DFT results

free-standing rutile (P42/mnm) TiO$_{2}$(110) slab with 4 cation layers, 2×1 slab, 2 NH replacing as many O per surface per 38 Å² cell | r2SCAN+rVV10 (remark: not checked against measurements; these methods wrongly put other TiO2 phases below rutile) | energy relative to the bulk rutile (P42/mnm) phase and free NH3 and H2O at 0 K: 507.2 meV per cation